Relaxed structures from a DFT study of the aqueous equilibrium [Ru(OH)4(H2O)2] + H3PO4 ⇌ [Ru(H2PO4)(OH)3(H2O)2] + H2O; ligand, in any protonation state: phosphate

They can include metastable forms and fragments. Learned potentials proposed many of the starting structures.

A dissolved species (9 H, 9 O, 1 P and 1 Ru atoms, triplet), relaxed in B3LYP-D4 in a continuum of water:
20
pbc="F F F"
Ru 0.082 0.966 0
O 1.422 -2.279 0.258
P -0.151 -2.188 0.31
O -0.499 -0.789 0.864
O -0.488 -3.273 1.415
O -0.816 -2.467 -1.001
O 0.435 2.521 -1.026
O -0.479 0.068 -1.892
O -1.938 1.578 0.28
O 0.448 1.787 1.682
O 1.885 0.222 -0.195
H -0.71 -0.895 -1.762
H 0.774 3.257 -0.487
H -2.466 1.641 -0.535
H -1.408 -3.591 1.405
H 1.373 1.673 1.961
H -2.039 2.432 0.736
H 2.513 0.617 0.434
H 1.796 -1.348 0.072
H 0.266 0.067 -2.518

A dissolved species (9 H, 9 O, 1 P and 1 Ru atoms, triplet), relaxed in B3LYP-D4 in a continuum of water:
20
pbc="F F F"
Ru 0.538 -0.184 -0.769
O 0.458 1.32 0.579
P -0.092 1.065 2.029
O 0.086 2.472 2.788
O -1.58 0.8 1.983
O 0.744 -0.004 2.712
O -1.577 -0.579 -0.273
O 1.048 -1.559 0.699
O 0.321 -1.725 -2.242
O 2.212 0.037 -1.215
O -0.117 1.211 -2.185
H -2.202 -0.259 -0.944
H 1.012 2.703 2.974
H -0.697 0.848 -2.877
H -0.594 1.963 -1.791
H -1.784 -0.08 0.576
H 0.456 -2.33 0.723
H 0.978 -1.086 1.605
H 1.141 -2.23 -2.381
H -0.351 -2.384 -1.991

A dissolved species (7 H, 8 O, 1 P and 1 Ru atoms, triplet), relaxed in B3LYP-D4 in a continuum of water:
17
pbc="F F F"
Ru -0.053 0.281 0.206
O -0.627 -1.665 -0.028
P 0.837 -2.237 0.001
O 1.617 -0.873 -0.009
O 1.07 -2.931 1.428
O 1.196 -3.234 -1.032
O -0.065 0.271 1.952
O 0.813 2.221 0.103
O -0.056 0.449 -2.024
O -1.94 1.258 0.085
H 0.859 -2.355 2.185
H 0.271 2.941 0.47
H 1.677 2.289 0.545
H -0.247 -0.38 -2.494
H -0.696 1.096 -2.366
H -1.982 2.127 0.521
H -2.675 0.74 0.457

A dissolved species (9 H, 9 O, 1 P and 1 Ru atoms, triplet), relaxed in B3LYP-D4 in a continuum of water:
20
pbc="F F F"
Ru -0.592 0.232 -0.67
O 2.111 0.882 2.851
P 1.301 -0.033 1.811
O 0.649 0.957 0.781
O 2.332 -0.879 1.096
O 0.206 -0.8 2.536
O 1.039 -1.024 -1.159
O 0.21 1.648 -1.945
O -1.585 -0.434 -2.178
O -1.927 1.417 -0.093
O -1.278 -1.261 0.537
H 1.544 1.383 3.462
H 1.662 -1.099 -0.357
H 0.793 -1.926 -1.428
H 0.118 1.446 -2.894
H 1.151 1.848 -1.787
H -1.966 -1.31 -1.995
H -2.706 1.407 -0.679
H -2.244 -1.282 0.652
H -0.817 -1.17 1.46

A dissolved species (9 H, 9 O, 1 P and 1 Ru atoms, singlet), relaxed in B3LYP-D4 in a continuum of water:
20
pbc="F F F"
Ru -0.26 -0.622 0.821
O 0.83 -0.727 -0.809
P 1.67 0.408 -1.526
O 2.164 1.431 -0.523
O 0.457 1.094 -2.385
O 2.675 -0.202 -2.442
O -0.987 -2.537 0.323
O 0.891 -1.434 2.005
O -1.589 0.276 -0.742
O 0.532 1.209 1.399
O -1.817 -0.34 1.818
H -1.044 0.705 -1.442
H -1.857 0.543 2.229
H 0.644 2.003 -2.677
H -0.74 -2.796 -0.583
H -2.155 0.976 -0.377
H 1.442 -0.772 2.468
H 1.229 1.451 0.683
H -1.959 -2.592 0.353
H -0.125 1.926 1.404

A dissolved species (7 H, 8 O, 1 P and 1 Ru atoms, singlet), relaxed in B3LYP-D4 in a continuum of water:
17
pbc="F F F"
Ru -0.98 -0.472 -0.516
O 0.974 2.344 0.417
P 1.656 1.033 0.559
O 1.024 -0.16 -0.158
O 1.767 0.698 2.118
O 3.15 1.164 0.021
O -0.464 -1.198 -2.136
O -1.093 -1.528 0.998
O -1.455 1.311 -0.419
O -2.997 -0.914 -0.975
H -3.567 -0.123 -0.964
H 2.13 -0.18 2.327
H -0.241 -1.528 1.477
H -0.673 1.869 -0.176
H 0.506 -1.119 -2.236
H 3.666 0.338 0.008
H -3.405 -1.535 -0.346

A dissolved species (9 H, 9 O, 1 P and 1 Ru atoms, singlet), relaxed in B3LYP-D4 in a continuum of water:
20
pbc="F F F"
Ru 0.166 1.017 -0.148
O -2.278 -1.545 0.025
P -1.543 -1.257 1.433
O -1.077 0.187 1.283
O -0.281 -2.231 1.447
O -2.402 -1.562 2.6
O 1.556 1.128 1.132
O 1.405 2.018 -1.53
O 1.319 -0.999 -0.379
O -0.662 0.182 -1.634
O -0.8 2.574 0.088
H -2.592 -2.457 -0.096
H 0.405 -1.967 0.784
H 1.291 0.671 1.951
H 1.373 1.625 -2.421
H 2.345 2.02 -1.276
H 1.279 -1.326 -1.294
H 2.261 -0.898 -0.159
H -1.331 -0.469 -1.342
H -0.433 3.29 -0.464

A dissolved species (7 H, 8 O, 1 P and 1 Ru atoms, singlet), relaxed in B3LYP-D4 in a continuum of water:
17
pbc="F F F"
Ru -0.787 -0.397 -0.345
O 0.548 -0.138 0.953
P 2.052 0.47 0.868
O 2.37 0.822 -0.564
O 1.918 1.817 1.74
O 2.957 -0.439 1.619
O -2.056 0.886 -0.67
O -1.967 -1.174 1.211
O -0.903 -1.992 -1.249
O 0.311 0.36 -1.932
H -2.803 -0.693 1.347
H -1.785 1.448 -1.424
H 1.429 2.53 1.295
H 0.451 -0.305 -2.629
H -1.457 -2.629 -0.754
H 1.23 0.587 -1.538
H -1.507 -1.154 2.071

A dissolved species with 12 outer waters (33 H, 21 O, 1 P and 1 Ru atoms, triplet), relaxed in B3LYP-D4 in a continuum of water:
56
pbc="F F F"
Ru 0.659 -0.101 0.881
O 2.548 -2.882 0.035
P 1.005 -3.179 0.215
O 0.47 -2.104 1.185
O 0.98 -4.575 0.911
O 0.258 -3.159 -1.095
O 0.709 1.765 0.44
O 0.451 -0.44 -1.221
O -1.434 -0.059 1.1
O 0.769 0.177 2.78
O 2.601 -0.345 0.667
H 0.259 -1.39 -1.418
H 1.208 2.316 1.095
H -1.87 -0.626 0.394
H 0.14 -5.157 0.786
H 1.694 0.366 3.043
H -1.797 0.868 1.047
H 3.093 0.033 1.425
H 2.758 -1.919 0.279
H 1.313 -0.234 -1.677
O -0.509 2.469 3.571
H -1.142 2.649 2.851
H -0.144 1.578 3.343
O -2.394 -1.731 -0.718
H -1.639 -2.344 -0.786
H -2.401 -1.249 -1.584
O -1.425 2.17 -2.984
H -2.014 2.675 -2.383
H -0.51 2.337 -2.663
O 1.188 2.61 -2.053
H 1.018 2.356 -1.107
H 1.438 3.546 -2.031
O 3.45 1.102 2.924
H 3.054 1.999 2.834
H 4.068 1.146 3.668
O 2.881 0.355 -2.005
H 2.537 1.269 -2.1
H 3.04 0.241 -1.041
O -1.061 -6.08 0.551
H -1.788 -5.869 1.158
H -1.37 -5.788 -0.348
O 1.856 3.283 2.43
H 1.018 3.191 2.949
H 2.008 4.233 2.315
O -1.496 -5.068 -1.92
H -2.347 -4.625 -2.057
H -0.863 -4.343 -1.694
O -1.861 2.571 0.976
H -0.938 2.513 0.64
H -2.394 2.93 0.231
O -3.225 3.504 -1.253
H -4.138 3.193 -1.364
H -3.277 4.47 -1.341
O -2.447 -0.356 -3.076
H -2.018 0.538 -3.032
H -1.971 -0.829 -3.776

A dissolved species with 12 outer waters (31 H, 20 O, 1 P and 1 Ru atoms, singlet), relaxed in B3LYP-D4 in a continuum of water:
53
pbc="F F F"
Ru -1.203 0.951 -1.424
O 0.738 3.298 0.386
P 1.312 1.916 0.437
O 0.678 0.93 -0.555
O 1.188 1.28 1.885
O 2.861 1.981 0.146
O -0.476 0.176 -2.934
O -1.897 -0.077 -0.034
O -1.375 2.786 -1.326
O -3.084 0.881 -2.383
H -3.794 0.83 -1.689
H 0.638 0.422 1.928
H -1.252 -0.264 0.701
H -0.615 3.171 -0.82
H 0.513 0.026 -2.92
H 3.381 1.104 0.327
H -3.127 0.012 -2.867
O -4.592 0.6 -0.152
H -5.205 -0.151 -0.16
H -3.743 0.237 0.181
O 0.066 -3.139 0.514
H 0.162 -4.045 0.844
H -0.765 -3.123 -0.018
O -2.262 -2.669 -0.95
H -3.045 -3.107 -0.581
H -2.284 -1.751 -0.593
O -1.312 3.796 2.201
H -0.573 3.619 1.575
H -1.132 3.211 2.952
O 3.435 0.193 3.263
H 3.097 -0.541 3.798
H 2.635 0.638 2.912
O -0.263 -0.836 1.992
H -0.733 -0.993 2.849
H -0.047 -1.716 1.603
O 4.071 -0.225 0.608
H 3.954 -0.26 1.586
H 3.389 -0.839 0.239
O 1.98 -1.487 -0.616
H 1.436 -0.668 -0.556
H 1.398 -2.193 -0.259
O 2.153 -0.43 -3.203
H 2.24 -0.968 -2.388
H 2.663 0.394 -3.019
O -2.648 -1.545 -3.542
H -1.753 -1.161 -3.625
H -2.588 -2.07 -2.713
O 3.425 1.975 -2.659
H 4.386 1.977 -2.783
H 3.295 2.076 -1.694
O -1.545 -1.118 4.371
H -2.507 -1.209 4.279
H -1.275 -1.896 4.885
